DFT results

formula; space group; system; method; result
4H-SiC; -; carbon-site chlorine neighboring silicon-site vanadium, 4H polytype, charge +3, spin 1/2, on the quasi-cubic site of C and the quasi-cubic site of Si, about Cs symmetry, nucleus: C with 3 Si at 1.87 to 1.92 Å and 1 V at 1.88 Å, 1.88 Å from the atom with the most spin; r2SCAN on HSE06 geometries; net spin on the atom (in its Voronoi cell) -0.047 electrons
monoclinic HfO2; -; sulfur–sulfur defect pair (S(O)–S(O)), charge -1, spin 1/2, on the O site with 3 Hf at a mean 2.08 Å and the O site with 3 Hf at a mean 2.08 Å, about C1 symmetry, nucleus: Hf with 7 O at 2.04 to 2.20 Å, 4.02 Å from the atom with the most spin; HSE06; "net spin on the atom (in its Voronoi cell) 0.016 electrons; net s spin on the atom (in its PAW sphere) 0.001 electrons; net d spin on the atom (in its PAW sphere) 0.015 electrons"
monoclinic ZrO2; P21/c; Cl on O's site next to Mg on Zr's site, charge -2, spin 1/2, on the O site with 3 Zr at a mean 2.09 Å, about C1 symmetry, nucleus: Zr with 7 O at 2.07 to 2.27 Å, 3.18 Å from the atom with the most spin; DD-PBE0 on HSE06 geometries; net spin on the atom (in its Voronoi cell) 0.177 electrons